Calculated properties

Task: estimate the r2SCAN+D3(BJ) result for N_O (site 3 of 6) in AuCsI4O12 in C2, monoclinic (4.17% N) (remark: doubtful: it relaxed to a cell whose proportions differ from the given one's by over 8%).
Answer: cell spin magnetic moment 1 μB and maximum local spin moment 0.714 μB

Task: estimate the r²SCAN result for I substituting for Se in Ba2Zn2O2SeTe in P3m1 (1 in 4) (remark: doubtful: the moment doesn't fit the electron count, so bands are partly filled on this k-mesh).
Answer: cell spin magnetic moment 0.778 μB and maximum local spin moment 0.052 μB

Task: estimate the rVV10 result for neutral V_Se (site 1 of 3) in Hf4S5Se3 in P3m1, trigonal (36-atom cell) (remark: doubtful: the moment doesn't fit the electron count, so bands are partly filled on this k-mesh).
Answer: cell spin magnetic moment 1.456 μB and maximum local spin moment 0.198 μB

Task: estimate the r²SCAN result for S substituting for O in Ba2RuFeO6 in Fm-3m (1 in 24) (remark: not the ground state; doubtful: the cells may be in different spin or electronic states, so their differences needn't come from the stated change).
Answer: cell spin magnetic moment 31.81 μB